Simulation summary

SrO in P63/mmc, (10-10) surface by r2SCAN (remark: on (10−10), C next to Sr, H to O) → final-state energy for CH₄ dissociation onto adjacent sites (r2SCAN) -0.01 eV
orthorhombic rhodium germanide (011) by r2SCAN (remark: on (011), nearest to Rh) → final-state energy for CH₄ dissociation onto adjacent sites (r2SCAN) 1.02 eV
YCoGe2 in Cmcm, (131) surface by r2SCAN (remark: on (131), nearest to Co) → final-state energy for CH₄ dissociation onto adjacent sites (r2SCAN) -0.03 eV
Zn12ScZrTi4O7N11 in Pc, (010) surface by r2SCAN (remark: on (010), C next to Sc, H to O) → final-state energy for CH₄ dissociation onto adjacent sites (r2SCAN) 0.28 eV
Th₂Ir₂In (010) in Cmmm by r2SCAN (remark: on the Th side of (010), nearest to Ir and Th) → final-state energy for CH₄ dissociation onto adjacent sites (r2SCAN) 0.06 eV
MgHf₁₅C₈N₈ (001) in P1 by r2SCAN (remark: on the MgHf3CN3 side of (001), C next to Hf, H to C) → final-state energy for CH₄ dissociation onto adjacent sites (r2SCAN) 0.06 eV
Co₁₈Ni₁₄IrCu₈Au₂ (0001) in R3̄m by r2SCAN (remark: on the IrAu2 side of (0001), C next to Ir, H to Au and Ir) → final-state energy for CH₄ dissociation onto adjacent sites (r2SCAN) 0.33 eV
Y₈Zr₄Co₅Al (010) in Immm by r2SCAN (remark: on (010), C next to Zr, H to Co and Zr) → final-state energy for CH₄ dissociation onto adjacent sites (r2SCAN) -1.12 eV
LiRhPd3Zn3 in R-3m, (10-11) surface by r2SCAN (remark: on the RhPdZn2 side of (10−11), C next to Rh, H to Pd and Rh) → final-state energy for CH₄ dissociation onto adjacent sites (r2SCAN) 0.19 eV
IrPt₄Cu₉Ga₂ (221) in P4/mmm by r2SCAN (remark: on (221), C next to Ir, H to Cu and Ir) → final-state energy for CH₄ dissociation onto adjacent sites (r2SCAN) -0.35 eV
LaRh₂B₂ (001) in I4/mmm by r2SCAN (remark: on (001), nearest to B and La) → final-state energy for CH₄ dissociation onto adjacent sites (r2SCAN) -0.38 eV
HfNiSi (101) in Pnma by r2SCAN (remark: on (101), C next to Hf, H to Hf and Ni) → final-state energy for CH₄ dissociation onto adjacent sites (r2SCAN) -0.84 eV
zirconium(IV) nitride (Zr₃N₄) in I4₁32, (100) surface by r2SCAN (remark: on (100), C next to Zr, H to N) → final-state energy for CH₄ dissociation onto adjacent sites (r2SCAN) 0.07 eV
Ba₂HfZrN₄ (001) in Pmma by r2SCAN (remark: on (001), C next to Ba, H to N) → final-state energy for CH₄ dissociation onto adjacent sites (r2SCAN) 0.00 eV
distrontium germanide (Sr₂Ge) in Fm3̄m, (111) surface by r2SCAN (remark: on (111), C next to Sr, H to Ge) → final-state energy for CH₄ dissociation onto adjacent sites (r2SCAN) 0.59 eV
YIr₄B₄ (100) in P4₂/n by r2SCAN (remark: on (100), nearest to Ir and Y) → final-state energy for CH₄ dissociation onto adjacent sites (r2SCAN) 0.26 eV